the Ag(100) (Fm-3m)/FeAs2(101) (Pnnm) interface was studied in r2SCAN+rVV10, where its shortest interatomic distance across the interface equals 2.57 Å and its dipole potential step across the interface equals -0.686 eV. the WN(0001) (P-6m2)/KAlF4(001) (P4/mbm) interface, coincidence cell 2 was studied in r2SCAN+rVV10, where its shortest interatomic distance across the interface equals 2.92 Å and its dipole potential step across the interface equals 0.600 eV. the TiAl3(001) (I4/mmm)/K2Se(111) (Fm-3m) interface, coincidence cell 3 was studied in r2SCAN+rVV10, where its shortest interatomic distance across the interface equals 2.73 Å and its dipole potential step across the interface equals 3.83 eV. Within r2SCAN+rVV10, I-43m Pd16S7(110) on Cmcm SnSe(010) is found to have a shortest interatomic distance across the interface of 2.45 Å and a dipole potential step across the interface of 0.969 eV. the TiN(100) (Fm-3m)/Li3NbO4(100) (I-43m) interface was studied in r2SCAN+rVV10, where its shortest interatomic distance across the interface equals 2.12 Å and its dipole potential step across the interface equals 0.204 eV. the Ag(111) (Fm-3m)/Si2CN4(100) (Aea2) interface was studied in r2SCAN+rVV10, where its shortest interatomic distance across the interface equals 2.30 Å and its dipole potential step across the interface equals -0.773 eV. Within r2SCAN+rVV10, Fm-3m Cu(111) on Cc Ga2Se3(010), fit 2 is found to have a shortest interatomic distance across the interface of 2.38 Å and a dipole potential step across the interface of 0.338 eV. Within r2SCAN+rVV10, the Mg(0001) (P63/mmc)/Lu2Si2O7(110) (C2/m) interface, coincidence cell 2 is found to have a shortest interatomic distance across the interface of 2.08 Å and a dipole potential step across the interface of 0.849 eV.